DFT results

Task: estimate the MACE-MPA-0 (machine-learned potential) result for monoclinic Hf2CrN3 (C2/m) (Immm configuration).
Answer: ΔE relative to the C2/c configuration -1.146 meV atom⁻¹

Task: estimate the r2SCAN result for triclinic Ta3WC4 (P-1) (C2/m-type order, 42% pairs of dissimilar atoms) (remark: doubtful: it includes the strain energy of another functional's geometry).
Answer: ΔE relative to the C2/c configuration 0.723 meV atom⁻¹